{"compound": "isolated In atom on free-standing monolayer 1H-MoS₂ stretched biaxially by 6%, with two closest-spaced S vacancies on opposite faces", "method": "RPBE on r2SCAN+rVV10 geometries", "remark": "the same calculation in r2SCAN+rVV10 missed its lab check; the saddle is unconfirmed", "ETS (through-sheet penetration, free atom = 0) [eV]": -0.66, "transition-state energy for passing through the sheet, relative to an adatom on the pristine sheet [eV]": 0.85}
{"compound": "one Cl atom on free-standing monolayer h-BN with a single B vacancy whose 3 rim atoms are replaced by O", "method": "HSE06-D3(BJ) on r2SCAN+rVV10 geometries", "remark": "r2SCAN+rVV10 missed the one such barrier measured; bonds of the sheet break open; partly strain, at r2SCAN+rVV10's lattice constant", "relative energy ΔE at the permeation TS (vs. free atom) [eV]": 2.91, "relative energy at the transition state for passing through the sheet (reference ½ Cl₂) [eV]": 4.22, "energy relative to an adatom on the pristine sheet, at the transition state for passing through [eV]": 3.40}
{"compound": "one Se atom on free-standing monolayer h-BN, 21.8° tilt grain boundary (pentagons and heptagons, N–N bonds)", "system": "the relaxed defect's faces differ, one named the top side", "method": "RPBE-D3(0) on r2SCAN+rVV10 geometries", "remark": "r2SCAN+rVV10 missed the one such barrier measured; bonds of the sheet break open; partly strain, at r2SCAN+rVV10's lattice constant", "relative energy ΔE at the permeation TS (vs. free atom) [eV]": 2.20, "energy relative to an adatom on the pristine sheet, at the transition state for passing through [eV]": 2.61}
{"compound": "one Ti atom on a free-standing pristine MoSe₂ monolayer with the trigonal prismatic 1H structure", "method": "rev-vdW-DF2 on r2SCAN+rVV10 geometries", "remark": "the same calculation in r2SCAN+rVV10 missed its lab check; the saddle is unconfirmed; the highest hop lies on one face, not in the crossing", "ETS (through-sheet penetration, free atom = 0) [eV]": -1.86}
{"compound": "single Y atom on Se-deficient freestanding monolayer 1T-PtSe₂, with a closest pair of Se atoms removed from the top and bottom surfaces", "method": "HSE06+rVV10 on r2SCAN+rVV10 geometries", "remark": "the same calculation in r2SCAN+rVV10 missed its lab check", "ETS (through-sheet penetration, free atom = 0) [eV]": -7.02, "transition-state energy for passing through the sheet, relative to an adatom on the pristine sheet [eV]": -2.26}
{"compound": "one Ca atom on unsupported 1T-PtSe₂ monolayer with one missing Pt atom", "method": "RPBE on r2SCAN+rVV10 geometries", "remark": "the same calculation in r2SCAN+rVV10 missed its lab check; the atom pulls one of the sheet's from its place", "ETS (through-sheet penetration, free atom = 0) [eV]": -2.70, "transition-state energy for passing through the sheet, relative to an adatom on the pristine sheet [eV]": -0.80}
{"compound": "one O atom on free-standing graphene with a Stone-Wales defect", "method": "HSE06-D3(BJ) on r2SCAN+rVV10 geometries", "remark": "r2SCAN+rVV10 missed the one such barrier measured; bonds of the sheet break open; partly strain, at r2SCAN+rVV10's lattice constant", "relative energy ΔE at the permeation TS (vs. free atom) [eV]": -0.98, "relative energy at the transition state for passing through the sheet (reference ½ O₂) [eV]": 1.70, "energy relative to an adatom on the pristine sheet, at the transition state for passing through [eV]": 0.62}
{"compound": "Ca single atom + 2 V_Se2 (adjacent columns) in free-standing 1H-WSe₂ monolayer", "method": "RPBE on r2SCAN+rVV10 geometries", "remark": "the same calculation in r2SCAN+rVV10 missed its lab check; an electronic state is unsure; the highest hop lies on one face, not in the crossing", "ETS (through-sheet penetration, free atom = 0) [eV]": -0.73, "transition-state energy for passing through the sheet, relative to an adatom on the pristine sheet [eV]": -0.67}